DFT results

palladium tin antimonide (Pd₈SnSb₂) (C2/m) by hybrid DFT (HSE06) -> theoretical band gap 0.0 eV